A S_O center in monoclinic ZrO₂ (charge +1, spin 1/2, on the O site with 3 Zr at a mean 2.09 Å, about C1 symmetry, nucleus: Zr with 6 O at 2.06 to 2.27 Å and 1 S at 2.45 Å, 2.45 Å from the atom with the most spin) was studied in DD-PBE0 on HSE06 geometries (remark: this charge is never the stable one; the isotropic part is numerically unsure by about 3 MHz; the isotropic part lacks core polarization), where its ⁹¹Zr isotropic hyperfine coupling constant equals -5.62 MHz.